Simulation summary

We ran transition-state theory on optB88-vdW//r²SCAN+rVV10 (no better than guessing on published processes) on the initial uptake of bis(tert-butylimido)bis(dimethylamido)molybdenum with no inhibitor on clean Pt(111) compared with amorphous SiO₂ with an OH density of 4.1 nm⁻² (precursor pressure of 10 Pa) (remark: r2SCAN+rVV10 missed its lab check on sticking probabilities; first steps on ideal surfaces, not a film's selectivity; one patch of a glass that a learned potential made; the slab has a lower form; this approach missed its lab check on selectivity; uptake on Pt(111) may be too high; uptake on SiO2 may be too high) and found that its log10 of the relative uptake rate on Pt(111) versus SiO₂ at 150 °C is 0.0, its log10 of the relative uptake rate on Pt(111) versus SiO₂ at 250 °C is 0.0 and its log10 of the relative uptake rate on Pt(111) versus SiO₂ at 350 °C is 0.0. We ran rev-vdW-DF2 on cyclo[CH(SiH3)CHCHCHCH] adsorbed on Si-terminated C54-TiSi2(111) (remark: this method missed its lab check on binding energies; some starts fell apart, so it may be short-lived) and found that its free energy of adsorption with harmonic vibrational contributions at 200 °C and 10 Pa is 0.62 eV, its free energy of adsorption with harmonic vibrational contributions at 300 °C and 10 Pa is 0.88 eV and its free energy of adsorption with harmonic vibrational contributions at 400 °C and 10 Pa is 1.13 eV. We ran r²SCAN (VASP) on Se on Sb's site at the antiphase boundary on (110) in Ga1 Sb1 (F4̄3m) (q = +1) (remark: not checked against measurements) and found that its segregation energy at the site closest to the fault plane (negative = bound) is 0.320 eV and its E_seg at the most stable site near the fault, negative for binding is -0.032 eV. When MoHCp2 adsorbed on Mo(110) is calculated with optB88-vdW//rev-vdW-DF2 (remark: the same calculation in rev-vdW-DF2 missed its lab check), the formation energy referenced to solid Mo and gas-phase CH₄ and H₂ is 7.85 eV. We ran r²SCAN on the Na–In complex (Naᵢ–In_Si) in diamond cubic Si (lowest formation energy configuration for each q) and found that its lowest principal value of the force dipole tensor at defect charge q = 0 (positive when it dilates the crystal) is 14.2 eV, its intermediate eigenvalue of the elastic dipole tensor in charge state 0 (positive for lattice expansion) is 14.2 eV and its largest principal value of the elastic dipole tensor in charge state 0 (positive for lattice expansion) is 16.6 eV. When CH₂NC* → CHNC* + H* on Ni(111) is calculated with r²SCAN+rVV10//rev-vdW-DF2 (remark: the same calculation in rev-vdW-DF2 missed its lab check), the activation energy from the adsorbed reactant is 0.50 eV. When an O atom (bonded to 1 In and 3 Zn; 2.85 Å from the defect) at an O vacancy holding two H (charge 0; as two H on metals; the missing O was bonded to 2 In and 2 Zn; nearest metals Zn at 1.9 Å, In at 2.1 Å, In at 2.2 Å, Zn at 3.0 Å and Zn at 3.3 Å) in indium zinc oxide (amorphous, 1 In per 2 Zn) is calculated with r²SCAN (remark: such values missed their lab check; a learned potential made the glass), the C_Q (e²qQ/h) of ¹⁷O is 2.28 MHz and the quadrupolar asymmetry is 0.35. We ran r²SCAN+rVV10 on bis(cyclopentadienyl)dihydridomolybdenum adsorbed on AlN(0001) with 3/4 ML NH₂ and 1/4 ML NH₃ on the top-layer Al atoms (lateral cell area: 1.00 nm²) (remark: the polar slab has an unscreened field) and found that its min. d(H···H) between adsorbate and surface is 2.23 Å and its sum of the Bader net atomic charges over the adsorbed molecule is 0.01 e.